DFT results

compound; symmetry; case; functional; remark; result
PbWO4; C2/c; -; LDA; -; "cell length a 7.614 angstrom; b-axis lattice constant 11.64 angstrom; unit-cell edge length c 5.384 angstrom"
TaWS2Se2; P3m1; Nb_Ta defect (next to 3 S and 3 Se), 1 in every 6 substituted; PBE+D3(BJ); -; "cell length a 3.285 angstrom; unit-cell edge length c 24.78 angstrom; average distance from the impurity site to the 6 nearest atoms 2.516 angstrom; change in cell volume per atom -0.110 %"
alpha-cristobalite SiO2; -; Ga_Si defect, 1 in every 8 substituted; LDA; -; "cell length a 5.037 angstrom; unit-cell edge length c 6.900 angstrom; average distance from the impurity site to the 4 nearest atoms 1.803 angstrom; change in cell volume per atom 3.510 %"
Hf5C2N3; C2/m; -; PBEsol; -; "cell length a 10.66 angstrom; b-axis lattice constant 3.216 angstrom; unit-cell edge length c 7.875 angstrom; ∠(a, c) of the conventional cell 119.6 °"
MnFeCo; I4mm; Au substituting for Co, 11.1% Au; PBEsol; doubtful; "cell length a 2.445 angstrom; unit-cell edge length c 10.52 angstrom; average distance from the impurity site to the 12 nearest atoms 2.529 angstrom; change in cell volume per atom 3.209 %"
SnPtS2Se2; Pm; Ga_Sn defect, 1 in every 4 substituted; PBE+D3(BJ); -; "cell length a 5.174 angstrom; b-axis lattice constant 3.718 angstrom; unit-cell edge length c 6.392 angstrom; average distance from the impurity site to the 6 nearest atoms 2.545 angstrom; change in cell volume per atom -3.970 %"
HfSiC2; P63mc; As_C defect (next to 1 Hf and 3 Si), +0.8% biaxial strain in the (0001) plane (indexed on the ordered cell), 6.25% As doping; PBEsol; -; "cell length a 3.369 angstrom; unit-cell edge length c 10.92 angstrom; average distance from the impurity site to the 4 nearest atoms 2.444 angstrom; change in cell volume per atom 2.561 %"
Sn3SiO8; Cmmm; N substituting for O (next to 1 Si and 2 Sn), 1 in 16; PBEsol; -; "cell length a 6.558 angstrom; b-axis lattice constant 6.572 angstrom; unit-cell edge length c 6.184 angstrom; average distance from the impurity site to the 3 nearest atoms 2.016 angstrom; change in cell volume per atom 0.939 %"
ScSbSeTe2; Cm; Sn_Sc defect (9-fold site), 1 in every 6 substituted; PBE+D3(BJ); -; "cell length a 13.97 angstrom; b-axis lattice constant 3.895 angstrom; unit-cell edge length c 9.977 angstrom; average distance from the impurity site to the 9 nearest atoms 3.274 angstrom; change in cell volume per atom 2.010 %"
Cu2ZnSnSe4; I-42m; Bi substituting for Sn, 1 in 4; PBE; -; "cell length a 5.798 angstrom; unit-cell edge length c 11.55 angstrom; average distance from the impurity site to the 4 nearest atoms 2.787 angstrom; change in cell volume per atom 1.083 %"
GaB4N3P2; R3m; Pb substituting for Ga, 1 in 4; PBEsol; -; "cell length a 2.978 angstrom; unit-cell edge length c 37.41 angstrom; average distance from the impurity site to the 3 nearest atoms 2.141 angstrom; change in cell volume per atom 3.059 %"
Ga2AlN2P; Cm; -; r2SCAN; -; "cell length a 17.66 angstrom; b-axis lattice constant 3.386 angstrom; unit-cell edge length c 5.580 angstrom; ∠(a, c) of the conventional cell 90.33 °"
CdZn3S3Te; P3m1; -; r2SCAN; -; "cell length a 4.022 angstrom; unit-cell edge length c 13.24 angstrom"
ilmenite MgTiO3; -; P_O defect, dopant: P, 16.7%; r2SCAN; -; "cell length a 5.320 angstrom; unit-cell edge length c 15.44 angstrom; average distance from the impurity site to the 4 nearest atoms 2.556 angstrom; change in cell volume per atom 19.88 %"
BaCd2CTe; P3m1; I_Te defect, 1 in every 6 substituted; PBE; -; "cell length a 4.387 angstrom; unit-cell edge length c 8.138 angstrom; average distance from the impurity site to the 7 nearest atoms 3.467 angstrom; change in cell volume per atom 1.891 %"
GaP; R-3m; -; LDA; -; "cell length a 3.799 angstrom; unit-cell edge length c 18.92 angstrom"